First-principles data

- clean α-Al₂O₃(0001) slab, surface Al atom (bonded to 3 O, and to C of the adsorbate; 0.3 Å above the adsorbate-free surface's top heavy atom) beside reacted CF2 (split into CF (on Al and O) and F (on Al)), coverage 0.73 per nm²: PBEsol ΔSCF on r²SCAN+rVV10 geometries (remark: its lab check passed, but had no case like this; its calibration, in a metal, may not carry over; other products may be lower) Al 2p3/2 binding energy (referenced to the vacuum level of the adsorbate-free surface, calibrated to one measured line) 78.76 eV
- clean RuAl(110) slab, surface Al atom (bonded to 6 Ru and 2 Al, and to F of the adsorbate; 0.1 Å above the adsorbate-free surface's top heavy atom; one of 2 alike) beside intact adsorbed MoF6, coverage 1.00 per nm²: PBEsol ΔSCF on r²SCAN+rVV10 geometries (remark: its lab check passed, but had no case like this; partly dissociated, with a bond stretched by over 18%; its calibration, in a metal, may not carry over; at best metastable, as a reacted form is lower) Al 2p3/2 XPS peak position on a Fermi-referenced binding-energy scale calibrated with one measured line 72.41 eV